Calculated properties

ScAl3N4 [Pm-3m], +3% uniaxial strain along [110]
functional: DFT (PBE)
cell volume per atom: 10 Å³/atom